## clean Al(111), ordered monolayer of the phosphonic acid C18H39O3P (R-PO(OH)2 → RPO3* + H2, R = octadecyl), 3.63 × 10¹⁴ molecules/cm², 1 per cell
optB88-vdW on rev-vdW-DF2 geometries results
remark: this kind of calculation missed its lab check; such changes were mostly too negative; noisy by about 0.05 eV; a thicker slab binds a little more weakly
ΔΦ: -1.10 eV

## (101)-oriented α-cristobalite SiO2 with surface concentrations of 2.4 × 10¹⁴ OSi(CH3)3/cm² and 2.4 × 10¹⁴ OH/cm², O atom (in a molecule with no bond to the surface; bonded to C and Si; one of 4 alike) of intact adsorbed Si(OEt)4, adsorption density 0.61 nm⁻²
HSE06 ΔSCF on r²SCAN+rVV10 geometries results
remark: its lab check passed, but had no case like this; one of several forms of this termination
O 1s core-level binding energy (CLBE, from the surface's pre-adsorption vacuum level, aligned to one measured peak): 537.21 eV
O 1s binding energy shift relative to the substrate peak: -0.02 eV